First-principles data

| formula | symmetry | theory | V/N [A^3/atom] |
|---|---|---|---|
| orthorhombic NbPtSi2 | Pmmm, orthorhombic | PBEsol | 14.4 |
| monoclinic HfZrI4Cl4 | P2, monoclinic | SevenNet-l3i5+D3(BJ) (machine-learned potential) | 34.1 |